compound & symmetry & case & functional & remark & result \\
\hline
Ru(10-10) slab with a single Pt-for-Ru substitution at 3.0 Å depth & - & - & r2SCAN+rVV10 on rescaled rev-vdW-DF2 geometries & the same calculation in rev-vdW-DF2 missed its lab check on pure metals & substitution energy of Pt for Ru relative to bulk Pt and bulk Ru 0.13 eV; segregation energy relative to the equivalent site 4.6 Å below the surface (negative if this site is favored) 0.21 eV \\
one V adatom on free-standing monolayer h-BN with a four-atom hole (one N and its three neighbours) whose 6 rim atoms each carry one H & - & adsorption minimum, periodically repeated 74-atom sheet & r2SCAN+rVV10 & - & HOMO level, with the atom-side vacuum level as zero -3.00 eV; lowest unoccupied level relative to vacuum on the atom side -1.90 eV \\
low-density a-InGaZnO4 (ρ = 5.24 g/cm³) & - & O atom (bonded to 3 In and 1 Zn; to 2 In and 2 Zn without the defect; 3.03 Å from the defect) at an O vacancy holding one H (charge -1; as H on metal; the missing O was bonded to 2 In and 1 Zn; nearest metals In at 1.6 Å, In at 1.8 Å, Zn at 2.2 Å, Zn at 2.6 Å and In at 3.4 Å) & LAK on r2SCAN geometries & such values missed their lab check; a learned potential made the glass; metals trap two of the electrons, and in HSE06 such forms are almost never as stable as charge +1 & ¹⁷O quadrupole coupling C_Q (eQV_zz/h) 2.03 MHz \\
N(CH3)2-covered Ni-terminated δ-Ni2Si(100), indexed with b < a < c & - & lateral cell area: 1.05 nm² & r2SCAN+rVV10//rev-vdW-DF2 & not checked against measurements & ΔE_f per adsorbate at θ = 5.7 nm⁻² (ref. CH4(g), NH3(g), H2(g)) 1.72 eV \\
ordered In0.75Al0.25As & No. 215 & H(i), ordered phase of the alloy & r2SCAN+rVV10 with HSE06 band edges & a lower state may be missing & highest thermodynamically stable charge state 1 e; lower end of the stable charge-state range -1 e \\
Cl-terminated Si(001)-(2×1) & - & reaction H(g) + Cl* → HCl(g) (abstraction by a radical) at a surface Ge atom next to Si, lateral cell area of 2.36 nm² & rev-vdW-DF2//r2SCAN+rVV10 & r2SCAN+rVV10 missed its lab check on barriers & surface reaction barrier from the adsorbed reactant, E_act 0.02 eV; relative energy of the transition state (zero = separated reactants) -0.05 eV; reverse reaction barrier relative to the adsorbed product state 1.11 eV; overall barrier height, largest energy difference between any state and a later, higher one, counting desorption 0.13 eV \\
3C-SiC (F-43m) with P on 0.926% of the C sites (4.5×10²⁰ cm⁻³) & - & periodic array of neutral dopants, at the undoped r2SCAN lattice & r2SCAN & not checked against measurements & average linear lattice expansion if the cell were free to relax 0.170 %; dopant lattice expansion coefficient β = (Δa/a)/N 3.80 Å^3; calculated E_g(strained) − E_g(unstrained) for the dopant-induced lattice strain alone 0.003 eV \\
Al2O3(0001) (α phase, bare surface) & - & etch step *OH + *OH → *O + H2O(g) (H2O forming from OH and a neighbouring OH; once the site has reacted with 2 HCl), A = 1.37 nm² per surface cell & r2SCAN+rVV10 & - & Bader charge of the reacting H atom at the transition state 0.66 e \\
In-Ga-Zn oxide (amorphous, 4:1:1 metal atomic ratio) & - & Ga atom (bonded to 4 O; to 5 O without the defect; 2.35 Å from the defect) at an O vacancy holding two H (charge 0; as two H on metals; the missing O was bonded to 3 In and 1 Ga; nearest metals In at 2.2 Å, In at 2.2 Å, In at 2.2 Å, Ga at 2.3 Å and In at 3.1 Å) & LAK on r2SCAN geometries & such values missed their lab check; a learned potential made the glass & NQCC C_Q for Ga-71 13.2 MHz \\
methylated a-SiO2 (SiOCH model) with 2.8 Si-CH3 and 1.4 OH per nm² & - & reaction O-[C5H15N2Si]* + Ru(EtCp)2 → O-Ru(EtCp)* + [C5H15N2Si]EtCp (Ru(EtCp)2 = bis(ethylcyclopentadienyl)ruthenium) at a full inhibitor layer of tris(dimethylamino)(methyl)silane (bound by SiMe(NMe2)3 + H* → SiC5H15N2* + C2H7N; 0.7 per nm²), slab cell with a surface area of 1.45 nm² & rev-vdW-DF2//r2SCAN+rVV10 & not checked against measurements; from a constrained structure, not a true saddle; one patch of a glass that a learned potential made; the slab may have a lower form & ΔE_TS (vs. separated reactants) 3.55 eV; E_TS − E_IS, with the adsorbed state as initial state (IS) 4.19 eV \\
free pair of neutral rubidium and bismuth atoms & - & energies in the center-of-mass system, collision at zero impact parameter, lowest state found & scalar-relativistic MP2 & not checked against measurements & r_min(E = 300 eV) 0.992 Å; r_min(E = 1000 eV) 0.734 Å; r_min(E = 3000 eV) 0.530 Å \\
one Cs atom on free-standing nanoporous graphene with a pore made by removing one carbon hexagon, its 6 rim atoms replaced by N & - & - & RPBE on r2SCAN+rVV10 geometries & the same calculation in r2SCAN+rVV10 missed its lab check & binding energy at the most stable site, relative to the free atom (positive = bound) 3.60 eV; E_TS − E_free atom for penetration through the sheet -2.83 eV; most favourable site energy, adatom on the perfect sheet taken as zero -2.50 eV; saddle-point energy for permeation through the sheet, relative to an adatom on the pristine sheet -1.74 eV \\
symmetric Σ13 (510) [001] tilt boundary in face-centered cubic iridium & - & - & r2SCAN & not checked against measurements & work of separation per unit area 4.68 J/m^2 \\
polar orthorhombic (Pca21) HfO2 with Ba on 3.12% of the cation sites and compensating vacancies on 1.56% of the O sites & - & (111)-oriented film at +3% biaxial strain, single Hf31BaO63 special quasirandom structure & PBEsol & not checked against measurements & direction-averaged clamped-strain static permittivity 28.2; through-thickness static dielectric constant at fixed strain 24.8; mean high-frequency relative permittivity 5.08; static relative permittivity ε_r along the long axis a at constant strain 22.7; ε_22(0), electronic plus ionic, at fixed strain 29.8; κ along the polar axis c (static, fixed strain) 31.9 \\
defect complex of an oxygen vacancy and an added nitrogen atom near the a-HfO2/a-InGaZn4O7 heterointerface & - & a-InGaZn4O7 side of interface 1, d = 6.7 Å & r2SCAN & one site in one model; a metastable level in HSE06; the glass itself may hold the carrier; the same calculation in HSE06 missed its lab check & thermodynamic transition level ε(0/-1) relative to the valence band maximum of amorphous InGaZn4O7 0.76 eV \\
freestanding polar orthorhombic (Pmn2_1) HfO2 (100) slab with 7 cation layers & - & clean slab, indexed to a 3.4 × 5.1 × 3.8 Å bulk cell & r2SCAN+rVV10 & not checked against measurements; it may have no barrier to the lower form; only metastable & diagonal component of the surface stress tensor along the 5.13 Å cell edge (tension positive) 0.00 N/m; surface stress ⊥ 5.13 Å cell edge (+ tensile, − compressive) 3.63 N/m; unsigned shear surface stress along the cell's 5.13 Å side 1.81 N/m \\
Si–O bond cleavage in Si(OH)3-OH by H3PO4 with H3O⁺ in aqueous solution & - & associative reaction path, 1 M etchant as a preformed complex, 3 added explicit waters & LC-ωPBE-D3(BJ)/SMD//B3LYP-D4 & this method missed its lab check; the change with temperature is unreliable & log10 of the pseudo-first-order Eyring rate constant per bond in s⁻¹ at 80 °C and 1 mol/L preassociated etchant 4.0; log10 of the pseudo-first-order Eyring rate constant per bond in s⁻¹ at 160 °C and 1 mol/L preassociated etchant 3.7 \\
F-doped amorphous Ga-Zn-O (one F_O, Ga:Zn = 5:1) & - & O site, originally CN = 3 with r(O–Ga) = 1.81, 1.84 Å and r(O–Zn) = 2.08 Å & HSE06 & a learned potential made the glass; not checked against measurements; one site in one model & O vacancy filling energy relative to ½F2 (q = 0 empty, q = +1 filled, E_F at the CBM, negative if exothermic) -3.22 eV; O vacancy filling energy relative to ½F2 (q = +2 empty, q = +1 filled, E_F at the CBM, negative if exothermic) -4.58 eV \\
aqueous half-reaction [CrF(H2O)5]²⁺ + e⁻ ⇌ [CrF(H2O)5]⁺ & - & - & r2SCAN-D4/SMD//B3LYP-D4 with 12 explicit outer waters & the method's mean absolute error on like measurements is 0.30 V & standard-state reduction potential referenced to SHE -0.95 V \\
β-Si3N4(0001) with 6.0 NH2 and 6.0 NH per nm² & - & band of the rock of CH2 bonded to C and N (mixed with the rock of CH3 bonded to C; the higher in wavenumber of 2 such; one mode per cell) at the reacting site after the step N-H* + Hf(NEtMe)4 → N-Hf(NEtMe)3* + HNEtMe, 1.5 nm² cell & r2SCAN+rVV10 & not checked against measurements; the product may have lower forms & IR intensity per cell with the field normal to the surface 0.4 km/mol \\
bare Ru(0001) versus 4H-SiC(0001), with one OH on each top Si atom & - & initial uptake of tricarbonyl(trimethylenemethane)ruthenium after the inhibitor (dimethylamino)trimethylsilane (100 Pa; a layer with a one-molecule gap in each cell wherever it stays), gas-phase precursor at a pressure of 10 Pa & transition-state theory on rev-vdW-DF2//r2SCAN+rVV10 (no better than guessing on published processes) & this method missed its lab check on sticking probabilities; first steps on ideal surfaces, not a film's selectivity; this approach missed its lab check on selectivity; uptake on Ru(0001) may be too high; uptake on hydroxylated SiC may be too high & log₁₀ of the uptake selectivity ratio, Ru(0001) over hydroxylated SiC, at 150 °C 22.6; log₁₀ of the uptake selectivity ratio, Ru(0001) over hydroxylated SiC, at 250 °C 19.0; log₁₀ of the uptake selectivity ratio, Ru(0001) over hydroxylated SiC, at 350 °C 16.5 \\
the aqueous cleavage of the Si-O bond of SiF3-OSi(CH3)3 (a cluster model of a silylated oxide or low-k film) by HF with H3O⁺ & - & 3 further explicit waters, etchant at 1 mol/L, its parts already together, associative path & r2SCAN-D4/SMD//B3LYP-D4 & this method missed its lab check & G(reactant complex) − G(separated reactants) at 25 °C 34.3 kJ mol⁻¹; G_rel of the Si–F bond-forming, H-transfer transition state TS1 (25 °C, zero at separated reactants) 54.4 kJ mol⁻¹; ΔG for forming the first intermediate, an adduct, from the separate reactants at 25 °C 34.6 kJ mol⁻¹; Gibbs free energy of the second transition state (H transfer) relative to the separated reactants at 25 °C 31.7 kJ mol⁻¹; Gibbs free energy of the second intermediate (adduct) relative to the separated reactants at 25 °C 27.7 kJ mol⁻¹; free-energy change at 25 °C on going from the isolated reactants to the third transition state (formation of the Si-O bond) 37.5 kJ mol⁻¹ \\
gaseous HfH4⁻ & - & doublet, anion of: hafnium tetrahydride & ωB97X-D3(BJ) & - & Hf–H distance (center to ligand) 1.943 Å; θ_min(H–Hf–H) 102 °; θ_max(H–Hf–H) 126 ° \\
monoclinic ZrO2 & P21/c & interstitial N, charge +2, spin 1/2, about C1 symmetry, nucleus: N with 2 O at 1.35 to 1.36 Å and 3 Zr at 2.41 to 2.93 Å, part of the defect and with the most spin & HSE06 & - & principal component of A(¹⁴N) with the smallest absolute value 1.45 MHz; principal component of A(¹⁴N) with the second-largest magnitude 3.20 MHz; ¹⁴N HFC tensor principal value of greatest magnitude 129 MHz; core-polarization contribution to the ¹⁴N isotropic hyperfine coupling constant -41.7 MHz \\
an adlayer of NH3 on Al-terminated γ-TiAl(110) & - & 1.37 nm² cell & rev-vdW-DF2 & not checked against measurements & integral adsorption energy per adsorbate at 0.7 nm⁻² (negative if bound) -0.88 eV; integral adsorption energy per adsorbate at 2.9 nm⁻² (negative if bound) -0.73 eV; integral adsorption energy per adsorbate at 4.4 nm⁻² (negative if bound) -0.61 eV; integral adsorption energy per adsorbate at 5.8 nm⁻² (negative if bound) -0.52 eV \\
[AlCl(H2O)5]²⁺ + Cl⁻ = [AlCl2(H2O)4]⁺ + H2O in aqueous solution & - & - & LC-ωPBE-D3(BJ)/SMD//B3LYP-D4 with no outer waters & the same calculation in ωB97M-V/SMD missed its lab check; the method's mean absolute error on like measurements is 8.8 log units; a structure keeps a stray imaginary mode & log stability constant (log₁₀ K) at 25 °C 7.1 \\
reaction H2* → 2 H* on Al/Sc-terminated Al3Sc(111) precovered with 10.3 H per nm² & - & lateral cell area: 1.16 nm² & RPBE//rev-vdW-DF2 & not checked against measurements & reaction energy at infinite separation of the adsorbed species 0.07 eV \\
Al-terminated NiAl(100) surface with one Al atom at 2.9 Å depth replaced by Cl & - & - & BEEF-vdW on rescaled rev-vdW-DF2 geometries & the same calculation in rev-vdW-DF2 missed its lab check on pure metals; the clean slab may be magnetic; run without spin, though it may be magnetic & substitution energy of Cl for Al (Cl referenced to gas-phase HCl minus ½ H2, Al to solid Al) 4.26 eV \\
H-passivated Si(100)-2×1 surface with H–Si–Si–H dimers & - & ordered monolayer of the alkene C14H28 (Si-H* + R-CH=CH2 → Si-CH2CH2R*, R = dodecyl), surface density 3.38 molecules per nm², 2 in each cell & r2SCAN+rVV10 on rev-vdW-DF2 geometries & not checked against measurements & grafting energy per molecule from the vapour onto the ungrafted surface (favourable when negative) -2.49 eV \\
bare GaN(10-10) & - & surface Ga atom (bonded to 3 N, and to O of the adsorbate; level with the adsorbate-free surface's top heavy atom) beside intact adsorbed acetic acid, coverage 1.01 per nm² & HSE06 ΔSCF on r2SCAN+rVV10 geometries & its lab check passed, but had no case like this; at best metastable, as a reacted form is lower & Ga 2p3/2 binding energy shift relative to the substrate peak 0.39 eV \\
the reaction SiBrCl* → SiCl* + Br* on Si-terminated C49-TiSi2(021) (axes a < c < b) & - & - & optB88-vdW//rev-vdW-DF2 & the same calculation in rev-vdW-DF2 missed its lab check; the surface itself rearranges; no saddle, as the path falls straight to the products & ΔE_max of the proposed path vs. adsorbed reactant 0.10 eV \\
the gas-phase reaction Al2(CH3)4Cl2 → 2 Al(CH3)2Cl & - & - & rev-vdW-DF2//PBE0-D3(BJ) & not checked against measurements & heat of dissociation at 298 K 118.1 kJ mol⁻¹ \\